compound	case	method	remark	result
Si0.5Ge0.5(100)-(2×1), with one H on each dimer atom	band of the Si-H stretch of SiH bonded to two Ge and Si (one mode per cell) at the reacting site before the step Si-H* + MoO2Cl2 → Si-MoO2Cl* + HCl, 1.2 nm² cell	r2SCAN+rVV10	one random arrangement of the alloy	vibrational frequency in the harmonic approximation 2158 cm⁻¹; Morse-estimated fundamental ν_01 2077 cm⁻¹; harmonic frequency with H replaced by D 1553 cm⁻¹
amorphous phase of In-Ga-Zn-O with 3:1:2 cation stoichiometry	O atom (neighbours Ga at 1.88 Å (which has 4 O), Zn at 1.90 Å (4 O), Zn at 1.95 Å (4 O), Zn at 2.10 Å (4 O)), non-defective cell, melt-quench realization 4, spectrum broadened by 1 eV, photon energies calibrated using the experimental ZnO peak	LAK with a full core hole on r2SCAN geometries	not checked against measurements; a learned potential made the glass	X-ray absorption cross-section σ at O K-edge peak 1 of 2 1.25 Mb; peak absorption cross section at the oxygen K edge (2nd peak out of 2) 0.36 Mb
wet-etch step in which aqueous OH⁻ breaks the Si-H bond of SiGe (modeled as the cluster Si(GeH3)2F-H)	explicit solvation by 3 further H2O, 1 mol dm⁻³ etchant, by an associative mechanism	r2SCAN-D4/SMD//B3LYP-D4	this method missed its lab check; in ωB97M-V/SMD it lies below a neighboring minimum, so is no barrier from that side	G_rel of the 1st TS (Si–O formation with 2-fold H transfer, 25 °C, separated reactants as reference) 28.8 kJ/mol
anatase phase of TiO2	single-domain C2/c film, (112) orientation, biaxial strain of +0.5%, a ≤ b along the ideal anatase axes, fixed cell at 0 K	GGA-PBEsol	the same calculation in r2SCAN+rVV10 missed its lab check	out-of-plane dielectric constant between fields of ±1 MV/cm 54.0; induced polarization along the film normal at E = 1 MV/cm 4.69 μC cm⁻²; dielectric energy storage density under a field of 1 MV/cm perpendicular to the film 2.33 J/cm³
a-InGaZnO4 at a low density of 4.75 g/cm³	Ga atom (bonded to 4 O; 3.54 Å from the defect) at an O vacancy holding two H (charge 0; as two H on metals; the missing O was bonded to 2 In, 1 Ga and 1 Zn; nearest metals In at 2.0 Å, Ga at 2.3 Å, In at 2.5 Å, Zn at 2.5 Å and Zn at 3.4 Å)	LAK on r2SCAN geometries	such values missed their lab check; a learned potential made the glass; the sign means little, as η is near 1	⁷¹Ga quadrupole coupling C_Q (eQV_zz/h) -18.1 MHz
bare W(110)	reaction [C2H3O2]* + Hf(NEtMe)4 → NEtMe* + [C2H3O2]Hf(NEtMe)3* (Hf(NEtMe)4 = tetrakis(ethylmethylamido)hafnium) at a full inhibitor layer of acetic acid (bound by AcOH → C2H3O2* + ½ H2; 7.4 per nm²), 1.48 nm² cell	optB88-vdW//r2SCAN+rVV10	not checked against measurements; a surface atom is drawn up, over an unknown barrier; from a constrained structure, not a true saddle	transition-state energy relative to the separated reactants 7.21 eV; surface reaction barrier starting from the adsorbed state 8.11 eV
dried amorphous SiO2, with strained, exposed Si and 1.4 free OH per nm²	F atom (bonded to Si of the surface; 0.6 Å below the adsorbate-free surface's top heavy atom) of reacted F2 (split into 2 × F (on Si)), coverage 0.69 per nm²	HSE06 ΔSCF on r2SCAN+rVV10 geometries	not checked against measurements; one small patch, and a learned potential made the glass; the surface is metastable, as it has a lower form; other products may be lower	F 1s core-level shift (CLS) from F bonded to F in the free F2 molecule -3.95 eV
c-Si	thallium substitutional, charge 0, spin 1/2, about C3v symmetry, nucleus: Si with 4 Si at 2.33 to 2.36 Å, 2.33 Å from the atom with the most spin, mean of 3 alike	r2SCAN on HSE06 geometries	probably depends on the cell's size; the isotropic part lacks core polarization	²⁹Si isotropic hf coupling (A_xx + A_yy + A_zz)/3 0.76 MHz; axial component b of the ²⁹Si hyperfine tensor (A∥ = a + 2b) -2.29 MHz